First-principles data

| formula | space group | system | functional | result |
|---|---|---|---|---|
| ZnSiO3 (zinc metasilicate) | #30 | - | DFT-PBEsol | hole effective mass mh* harmonically averaged over directions 1.802 m0; polycrystalline shear modulus in the Voigt-Reuss-Hill approximation 93.56 GPa; E_Hill 246.1 GPa; Hill-averaged Poisson ratio 0.315; speed of sound (longitudinal, polycrystalline) 8.003 km s⁻¹ |
| Ba2CaLaTe4 (barium calcium lanthanum telluride) | #10 | - | r2SCAN+SOC | calculated bandgap energy 0.0 eV |
| Hf2S3Se | #156 | neutral antisite sulfur on the selenium sublattice (S_Se), 24-atom cell | evGW0@PBEsol | calculated largest energy gap near the Fermi level 1.580 eV; calculated electronic gap between occupied and empty levels 1.580 eV |
| WTaAs3 (tungsten tantalum arsenide) | #12 | - | HISS | near-Fermi-level density of states (DOS, window half-width ≈ 0.2 eV) 0.270 states/eV per atom |